{"formula": "TaMo2MnRu2", "sg": "I4/mmm, no. 139", "xc": "DFT-r2SCAN", "remark": "doubtful: the cell and its end members may not have kept one structure", "E_mix (ref. Ta3MnRu2 and Mo3MnRu2, both P4/mmm) [meV/atom]": 102.2}
{"formula": "TaMo5Mn2Ru4", "sg": "I4mm", "xc": "DFT-PBEsol", "remark": "doubtful: the cell and its end members may not have kept one structure", "E_mix (ref. Ta3MnRu2 and Mo3MnRu2, both P4/mmm) [meV/atom]": 32.15}